{"compound": "phosphosilicate glass with one P to eight Si (modelled as Si32P4O74)", "system": "reaction P=O + HCl → P(Cl)-OH of one molecule with one P=O bond, at one 1.45 Å bond picked for a low transition state and for a low product, with the attacked P bonded to 4 O, and the double bond's O to 1 P, at the transition state", "method": "r2SCAN+rVV10", "remark": "the glass is a bond-switching model; a higher saddle may lie on the way", "Bader charge on the attacked P atom [e]": 3.76, "double-bond O Bader charge [e]": -1.42, "QTAIM charge of the molecule's Cl atom [e]": -0.70, "net Bader charge on the transferring H [e]": 0.67}
{"compound": "borophosphosilicate glass with three B and two P to 14 Si (modelled as Si28B6P4O75)", "system": "reaction P-O + HCl → P-Cl + H-O of one molecule with one P-O bond, at one 1.58 Å bond picked for a low product, with the attacked P bonded to 4 O, and the leaving O to 1 P and 1 Si at an angle of 122° to the bond, before the molecule comes", "method": "r2SCAN+rVV10", "remark": "the glass is a bond-switching model", "Bader charge on the attacked P atom [e]": 3.74, "Bader charge on the leaving O atom [e]": -1.59}